{"formula": "Mg₃In₂O₆", "sg": "#160", "xc": "PBEsol", "calculated band gap [eV]": 1.42}
{"formula": "C₁₆H₂Br₂F₁₀N₄", "sg": "#2", "case": "at 2 GPa", "xc": "evGW0@r2SCAN", "calculated band gap [eV]": 4.39}
{"formula": "Pd8Sn2Bi", "sg": "C2/m", "case": "+0.8% uniaxial strain along [100]", "xc": "r²SCAN", "volume [Å³/atom]": 17.0}
{"formula": "C₁₂H₁₆Cl₂AgN₄O₂", "sg": "#2", "xc": "HSE06+D3(BJ)", "volume [Å³/atom]": 10.2}
{"formula": "Fe₂AlB₂ MAB phase", "case": "sheared by +3.6% between the [100] and [001] axes", "xc": "PBEsol+DMFT", "largest lasting moment of a d shell in the paramagnet [μB]": 0.671, "largest instantaneous moment of a d shell [μB]": 1.767, "mass enhancement of the quasiparticles": 2.145}
{"formula": "Pb₄CdS₂Se₃", "sg": "#160", "case": "at 8 GPa", "xc": "HLE17", "calculated band gap [eV]": 0.90}
{"formula": "YLiO2", "sg": "P63/mmc", "xc": "SCAN", "hole mass (harmonic mean over directions) [m_e]": 1.384}
{"formula": "Sb₃GaN₄", "sg": "#156", "xc": "MACE-MPA-0 (machine-learned potential)", "remark": "doubtful: it relaxed to a cell whose proportions differ from the given one's by over 8%; without LO-TO splitting", "highest zone-center phonon frequency [cm-1]": 515}
{"formula": "Ba₂Sc₂O₅", "sg": "#123", "case": "at 20 GPa", "xc": "r²SCAN", "shear modulus (Hill average) [GPa]": 68.72, "Young's modulus (Hill average) [GPa]": 184.4, "elastic constant C11 [GPa]": 302.6, "elastic constant C12 [GPa]": 218.8, "elastic constant C13 [GPa]": 132.9}
{"formula": "NaMgSbCl6", "sg": "P312", "xc": "PBEsol", "volume [Å³/atom]": 25.6}
{"formula": "WNb", "sg": "Cmmm", "xc": "vdW-DF-cx", "formation energy [eV/atom]": -0.06}
{"formula": "Ta6GaSi", "sg": "P-6m2", "xc": "TM", "density of states within about 0.2 eV of the Fermi level [states/eV per atom]": 1.196}
{"formula": "SrMoAsO₂", "sg": "#123", "xc": "SOGGA", "calculated band gap [eV]": 0.00}
{"formula": "Co₂Ni", "sg": "#62", "xc": "r²SCAN", "formation energy [eV/atom]": -0.02}
{"formula": "K₂TlPO₄", "sg": "#44", "xc": "DD-RSH-CAM", "calculated band gap [eV]": 6.74}
{"formula": "Hf₅TiC₂N₄", "sg": "#12", "xc": "r²SCAN", "lattice constant a [Å]": 16.52, "lattice constant b [Å]": 3.189, "lattice constant c [Å]": 5.547, "density [g/cm³]": 12.28, "mean distance to the nearest neighbour [Å]": 2.235, "β of the conventional cell [°]": 109.2}